Simulation summary

With r²SCAN+rVV10, we obtain for one Ne atom in hydrogenated amorphous silicon (a-Si:H) containing 10% hydrogen (H<sub>12</sub>Si<sub>108</sub> supercell) (at rest in the lowest-energy site of one cell, centered 2.9 Å from the nearest atom of the pristine glass, shortest contact Ne–Si 2.96 Å) (remark: a learned potential made the glass) a Bader charge of Ne of -0.06 e, a largest displacement of an atom of the glass of 0.09 Å and a strain energy of the glass of 0.02 eV. Calculations on an In atom (bonded to 5 O; 3.72 Å from the defect) at interstitial H (charge -1; as H on metal; nearest metals In at 1.8 Å, In at 2.2 Å, In at 2.5 Å, In at 3.0 Å and In at 3.2 Å) in amorphous oxide of In and Ga in the atomic ratio 2:1 with LAK on r²SCAN geometries (remark: such values missed their lab check, which had only other elements; a learned potential made the glass; usually not the lowest form at this charge; includes a lasting rearrangement of the glass) yield a quadrupole coupling C_Q of ¹¹⁵In of -208 MHz. With HSE06 on r²SCAN geometries, we obtain for copper interstitial in amorphous Y<sub>2</sub>Si<sub>2</sub>O<sub>7</sub> (q = +1 e, averaged over the simulation cells) (remark: not checked against measurements; a learned potential made the glass) a barrier to migrate 10 Å from its lowest site of 1.54 eV. Calculations on a Cl<sub>C</sub> center in carbon (Fd-3m) (charge +1, spin 1, about C2v symmetry, nucleus: Cl with 4 C at 1.69 to 2.03 Å, part of the defect, 2.03 Å from the atom with the most spin) with PBEsol on HSE06 geometries (remark: the sign means little, as η is near 1) yield a quadrupole coupling eQVzz/h of ³⁵Cl of 51.2 MHz. Calculations on CO(ads) on CoSi<sub>2</sub>(111) with Si termination with detailed balance with unit sticking on optB88-vdW//rev-vdW-DF2 (remark: the same calculation in rev-vdW-DF2 missed its lab check on binding energies) yield a log10 of the desorption rate constant in s⁻¹ (200 °C) of 1.3, a log10 of the desorption rate constant in s⁻¹ (300 °C) of 3.9 and a log10 of the desorption rate constant in s⁻¹ (400 °C) of 5.6. Calculations on interstitial H in amorphous In-Zn oxide (In:Zn = 1:1) (162-atom sample no. 7, Fermi level at the conduction band minimum, against ½H2) with DD-PBE0 (remark: a learned potential made the glass; not checked against measurements) yield a formation energy at the most stable site (charge +1) of -1.13 eV and a formation energy at the most stable site (charge -1, counting only the hydride at -1) of 0.57 eV. Calculations on MoOBr surface species on an MoSi<sub>2</sub>(112) slab (tetragonal, Si-terminated) with RPBE//rev-vdW-DF2 (remark: the same calculation in rev-vdW-DF2 missed its lab check) yield an adsorption energy (negative if bound) of -4.61 eV and a formation energy (against Mo(s), HBr(g), H2O(g) and H2(g)) of -1.93 eV. With LAK on r²SCAN geometries, we obtain for an O atom (bonded to 1 Ga and 3 Zn; 3.46 Å from the defect) at an O vacancy holding two H (charge +2; as one H on metal and a hydroxyl; the missing O was bonded to 3 In and 1 Ga; nearest metals Ga at 1.8 Å, In at 2.3 Å, In at 2.5 Å, In at 2.5 Å and Ga at 3.6 Å) in amorphous mixed oxide of indium, gallium and zinc in the atomic proportions 2:1:2 (remark: such values missed their lab check; a learned potential made the glass) a quadrupole coupling C_Q of ¹⁷O of -1.77 MHz. Calculations on a Be<sub>C</sub> center in 4H-carborundum (quasi-cubic (k) C site, total magnetic moment 0 μB for q = +2 and 1 μB for q = +1, metastable configuration for q = +1) with HISS (remark: it has rearranged away from the named sites; one charge is never the lowest (negative U); such values missed their lab check) yield a relaxation energy (charge +2, from the geometry of charge +1) of 0.57 eV, a Huang Rhys factor (charge +2, from the geometry of charge +1) of 12, an effective phonon energy (charge +2, along the +2/+1 configuration coordinate) of 41 meV, a relaxation energy (charge +1, from the geometry of charge +2) of 0.53 eV, a Huang Rhys factor (charge +1, from the geometry of charge +2) of 12 and an effective phonon energy (charge +1, along the +2/+1 configuration coordinate) of 40 meV. Calculations on the reaction O-H* + HfCl4 → O-HfCl3* + HCl at a full inhibitor layer of ethanethiol (bound by EtSH + OH* → C2H5S* + H2O; 3.3 per nm²) on a-HfO<sub>2</sub> slab with 6.7 surface OH per nm² (surface cell area 1.19 nm², p = 10 Pa) with transition-state theory on ωB97M-V//r²SCAN+rVV10 (remark: not checked against measurements; from a constrained structure, not a true saddle; one patch of a glass that a learned potential made; with estimated vibrations) yield a Arrhenius activation energy of the reaction from the adsorbed state (250 °C) of 0.72 eV, a log10 of the rate constant of the reaction from the adsorbed state in s⁻¹ (250 °C) of 6.2 and a log10 of the reaction probability per collision (250 °C) of 0.0. With DFT-PBEsol, we obtain for CaMgPb (Pnma) (structure optimized with r2SCAN, axes chosen so that c > a > b) (remark: its Fermi surface is small, so slight doping could change this greatly) a mean Fermi velocity of 3.01 ×10⁵ m/s. With r²SCAN+rVV10, we obtain for the reaction N-H* + MoCl5 → N-MoCl4* + HCl at a full inhibitor layer of trichloro(propyl)silane (bound by Si(nPr)Cl3 + H* → SiC3H7Cl2* + HCl; 2.6 per nm²), less one molecule per cell, on NH<sub>2</sub>/NH-terminated amorphous Si<sub>3</sub>N<sub>4</sub> (4.3 NH<sub>2</sub>/nm², 4.3 NH/nm²) (supercell area of 1.16 nm²) (remark: not checked against measurements; its edge-sharing tetrahedra may be unusually reactive; one patch of a glass that a learned potential made; the separated products may be too high; the slab has a lower form) a reaction energy (from the separated reactants to the separated products) of 0.11 eV. Calculations on Pca2₁ ZrO<sub>2</sub> with 6.25% Al on cation sites, compensated by vacancies on 1.56% of O sites ((001) film, -3% biaxial strain, Zr<sub>30</sub>Al<sub>2</sub>O<sub>63</sub> SQS cell, homogeneous polarization switching via the tetragonal phase) with r²SCAN+rVV10 yield a volume per cation site (at the transition state) of 32.25 Å³ and a calculated band gap (at the transition state) of 4.1 eV. Calculations on interstitial Al in wurtzite AlN (P63mc) (in its lowest form at each charge) with DFT-HSE06 (remark: not checked against measurements) yield a relaxation volume (charge 0) of 19.3 Å³, a slope of the formation energy with tensile biaxial strain in the (001) plane (charge 0) of -67 meV/%, a slope of the formation energy with tensile strain under uniaxial stress along [100] (charge 0, minimum over orientations) of -61 meV/% and a slope of the formation energy with tensile strain under uniaxial stress along [100] (charge 0, maximum over orientations) of -6 meV/%. Calculations on a Zn atom (bonded to 4 O; 3.01 Å from the defect) at interstitial H (charge -1; as H on metal; nearest metals Zn at 1.6 Å, Ga at 1.9 Å, Zn at 2.7 Å, Zn at 3.0 Å and Zn at 3.6 Å) in amorphous InGaZnO4 with DFT-r2SCAN (remark: such values missed their lab check; a learned potential made the glass; usually not the lowest form at this charge) yield a quadrupole coupling C_Q of ⁶⁷Zn of 19.1 MHz and a field-gradient asymmetry η of 0.30. Calculations on a Ni<sub>Ba</sub> center in tetragonal perovskite barium titanium oxide (dopant-favourable growth limit, (Δμ_Ni, Δμ_Ba) = (-1.31, -5.78) eV with respect to the elements) with r²SCAN with HSE06 band edges (remark: the perfect host is probably unstable at 0 K; not checked against measurements) yield a formation energy with Fermi level at valence band top (charge +1) of 0.06 eV, a formation energy with Fermi level at valence band top (charge 0) of 1.62 eV, a formation energy with Fermi level at valence band top (charge -1) of 4.55 eV and a formation energy with Fermi level in mid gap of 1.62 eV.